{"compound": "CrTi2", "space_group": "Cmcm, #63", "system": "-1.5% (001) biaxial strain", "method": "SOGGA", "density of states within about 0.2 eV of the Fermi energy [states/eV per atom]": 1.344, "strain energy [meV per atom]": 3.549, "average in-plane stress (σxx + σyy)/2 (tensile > 0) [GPa]": -3.087}
{"compound": "CaPdZn", "space_group": "Imma, #74", "method": "rev-vdW-DF2", "density of states within about 0.2 eV of the Fermi energy [states/eV per atom]": 0.540}
{"compound": "Mg4IrPtAl2", "space_group": "P-6m2", "method": "DFT-HSE06", "density of states within about 0.2 eV of the Fermi energy [states/eV per atom]": 0.359}
{"compound": "Zr3Sc2Zn", "space_group": "P4/mmm", "method": "DFT (LDA)", "density of states within about 0.2 eV of the Fermi energy [states/eV per atom]": 1.064}
{"compound": "Cr5Ti", "space_group": "C2/m, #12", "system": "-1.6% (010) biaxial strain", "method": "DFT-r2SCAN", "density of states within about 0.2 eV of the Fermi energy [states/eV per atom]": 0.619, "strain energy [meV per atom]": 6.875, "average in-plane stress (σxx + σyy)/2 (tensile > 0) [GPa]": -5.628}
{"compound": "MoNbPtRu", "space_group": "Ama2, #40", "method": "DFT-PBEsol", "density of states within about 0.2 eV of the Fermi energy [states/eV per atom]": 0.933}
{"compound": "IrNiSi4", "space_group": "P4/mmm, #123", "method": "DFT-PBEsol", "density of states within about 0.2 eV of the Fermi energy [states/eV per atom]": 0.191, "Hill-averaged shear modulus GH [GPa]": 54.00, "Young's modulus E in the Hill approximation [GPa]": 147.4, "single-crystal elastic constant C11 [GPa]": 264.4, "single-crystal elastic constant C12 [GPa]": 109.6, "single-crystal elastic constant C13 [GPa]": 161.9}
{"compound": "Cu2Se3Si", "space_group": "Imm2, #44", "method": "optB86b-vdW", "density of states within about 0.2 eV of the Fermi energy [states/eV per atom]": 0.113}
{"compound": "Mg4CuSi", "space_group": "I422", "method": "DFT-PBEsol", "density of states within about 0.2 eV of the Fermi energy [states/eV per atom]": 0.359, "free-carrier plasma energy averaged over all directions [eV]": 5.579, "ħω_p,ab [eV]": 5.291, "intraband plasma frequency ωp (E ∥ c) [eV]": 6.114, "mean ρ0 × λ over crystal directions [10⁻¹⁶ Ω m²]": 13.19, "ρλ perpendicular to the c-axis [10⁻¹⁶ Ω m²]": 14.18}
{"compound": "CrFeTa2", "space_group": "Fm-3m, #225", "system": "+2% (001) biaxial strain", "method": "DFT-HSE06", "density of states within about 0.2 eV of the Fermi energy [states/eV per atom]": 0.194, "avg. Fermi velocity vF [10⁵ m/s]": 4.977, "strain energy [meV per atom]": 19.10, "average in-plane stress (σxx + σyy)/2 (tensile > 0) [GPa]": 10.47}
{"compound": "Sc2SnAs", "space_group": "R-3m", "method": "r²SCAN+D3(BJ)-ATM", "density of states within about 0.2 eV of the Fermi energy [states/eV per atom]": 0.340, "avg. Fermi velocity vF [10⁵ m/s]": 5.412}
{"compound": "HfS2SnTe2", "space_group": "P3m1, #156", "method": "rVV10", "density of states within about 0.2 eV of the Fermi energy [states/eV per atom]": 0.300, "Hill-averaged shear modulus GH [GPa]": 10.41, "Young's modulus E in the Hill approximation [GPa]": 28.14, "single-crystal elastic constant C11 [GPa]": 77.22, "single-crystal elastic constant C12 [GPa]": 33.77, "single-crystal elastic constant C13 [GPa]": 13.94}
{"compound": "NbPS", "space_group": "Immm, #71", "method": "DFT-HSE06", "density of states within about 0.2 eV of the Fermi energy [states/eV per atom]": 0.290}
{"compound": "AlCW2", "space_group": "P63/mmc, #194", "system": "-1.5% (10-10) biaxial strain", "method": "HSE12s", "density of states within about 0.2 eV of the Fermi energy [states/eV per atom]": 0.432, "strain energy [meV per atom]": 8.202, "average in-plane stress (σxx + σyy)/2 (tensile > 0) [GPa]": -7.115}
{"compound": "In4Mo", "space_group": "Im-3m, #229", "method": "HISS", "density of states within about 0.2 eV of the Fermi energy [states/eV per atom]": 0.035, "Hill-averaged shear modulus GH [GPa]": 59.31, "Young's modulus E in the Hill approximation [GPa]": 144.1, "single-crystal elastic constant C11 [GPa]": 154.5, "single-crystal elastic constant C12 [GPa]": 49.14, "single-crystal elastic constant C44 [GPa]": 64.20}
{"compound": "SrLa2Ga3", "space_group": "P4/mmm", "method": "vdW-DF3-opt1", "density of states within about 0.2 eV of the Fermi energy [states/eV per atom]": 0.697}
{"compound": "Ga2V2Y", "space_group": "I4/mmm, #139", "system": "under 15 GPa", "method": "WC", "density of states within about 0.2 eV of the Fermi energy [states/eV per atom]": 0.928}
{"compound": "CInTa3", "space_group": "Cmcm, #63", "method": "r²SCAN+SOC", "density of states within about 0.2 eV of the Fermi energy [states/eV per atom]": 0.326}
{"compound": "Hf2MoPd", "space_group": "Fm-3m", "method": "DFT-PBEsol", "density of states within about 0.2 eV of the Fermi energy [states/eV per atom]": 0.401, "avg. Fermi velocity vF [10⁵ m/s]": 4.501, "Hill-averaged shear modulus GH [GPa]": 77.14, "Young's modulus E in the Hill approximation [GPa]": 202.0, "single-crystal elastic constant C11 [GPa]": 285.1, "single-crystal elastic constant C12 [GPa]": 122.3}
{"compound": "Ba4CuZn", "space_group": "P4/mmm, #123", "method": "DFT-PBEsol", "density of states within about 0.2 eV of the Fermi energy [states/eV per atom]": 1.113}
{"compound": "Ba2GeMg3", "space_group": "R-3m, #166", "method": "DFT (LDA)", "density of states within about 0.2 eV of the Fermi energy [states/eV per atom]": 0.655}
{"compound": "GaIr2Zn", "space_group": "P4/mmm, #123", "method": "DFT-PBEsol", "density of states within about 0.2 eV of the Fermi energy [states/eV per atom]": 0.214, "avg. Fermi velocity vF [10⁵ m/s]": 10.04, "Hill-averaged shear modulus GH [GPa]": 107.0, "Young's modulus E in the Hill approximation [GPa]": 280.0, "single-crystal elastic constant C11 [GPa]": 367.9, "single-crystal elastic constant C12 [GPa]": 185.2}
{"compound": "CuTa5", "space_group": "Cmmm, #65", "method": "optB88-vdW", "density of states within about 0.2 eV of the Fermi energy [states/eV per atom]": 0.773}
{"compound": "A15 Nb3Te", "method": "r²SCAN-L", "density of states within about 0.2 eV of the Fermi energy [states/eV per atom]": 0.566}